{"compound": "AgBiMn2O6", "space_group": "Imma", "method": "GGA-PBE", "net magnetic moment μ [μB/atom]": 0.00}
{"compound": "ScHfNb2CN3", "space_group": "P3m1", "method": "r²SCAN", "volumetric mass density [g/cm³]": 8.63, "signed distance to the hull of all other phases (positive above) [meV per atom]": -3, "E_coh per atom [eV atom⁻¹]": 7.24, "DOS at the Fermi level [per eV per atom]": 0.01}
{"compound": "YIr2Ga3", "space_group": "P6/mmm", "method": "r²SCAN", "net magnetic moment μ [μB/atom]": 0.00}
{"compound": "Ti6PdSb", "space_group": "Fm-3m", "method": "r²SCAN", "formation enthalpy [eV atom⁻¹]": -0.35}
{"compound": "Nb5Ir13Pd2", "space_group": "I4/mmm", "method": "r²SCAN", "formation enthalpy [eV atom⁻¹]": -0.61}
{"compound": "Cs2PbSnI6", "space_group": "Fm-3m", "method": "r²SCAN+rVV10", "Debye velocity vD [km/s]": 1.48, "maximum speed of sound in any direction [km/s]": 3.14, "slowest speed of sound in any crystal direction [km/s]": 1.03, "polycrystalline acoustic impedance [MRayl]": 12.0, "κ_min (Cahill, 300 K) [W/m-K]": 0.22}
{"compound": "sodium hexafluorophosphate (NaPF6)", "space_group": "R3", "method": "r²SCAN", "formation enthalpy [eV atom⁻¹]": -2.96}
{"compound": "ZnBe2N2", "space_group": "R3m", "method": "r²SCAN", "formation enthalpy [eV atom⁻¹]": -0.77}
{"compound": "Cs3CoS3", "space_group": "Cmcm", "method": "GGA-PBEsol", "formation enthalpy [eV atom⁻¹]": -0.80}
{"compound": "orthorhombic osmium diboride", "method": "r²SCAN", "formation enthalpy [eV atom⁻¹]": -0.23}
{"compound": "BaMo3Sb3", "space_group": "P63/m", "method": "r²SCAN", "formation enthalpy [eV atom⁻¹]": -0.37}
{"compound": "K2NiF4-type Sr2CrO4", "method": "r²SCAN+rVV10", "modulus of elasticity in shear [GPa]": 86, "Young's modulus [GPa]": 217}
{"compound": "Zr2OsCu2Al", "space_group": "P-3m1", "method": "r²SCAN", "volumetric mass density [g/cm³]": 9.12, "signed distance to the hull of all other phases (positive above) [meV per atom]": 99, "E_coh per atom [eV atom⁻¹]": 5.52, "DOS at the Fermi level [per eV per atom]": 0.73}
{"compound": "LiCrVF6", "space_group": "P-31c", "method": "HSE", "calculated smallest direct gap [eV]": 2.50, "volumetric mass density [g/cm³]": 3.84}
{"compound": "Rb2NaAgTe2", "space_group": "P-4m2", "method": "GGA-PBE", "formation enthalpy [eV atom⁻¹]": -0.81}
{"compound": "NaSbTeO6", "space_group": "P2_1", "method": "r²SCAN", "volumetric mass density [g/cm³]": 5.79, "signed distance to the hull of all other phases (positive above) [meV per atom]": 91, "E_coh per atom [eV atom⁻¹]": 3.92}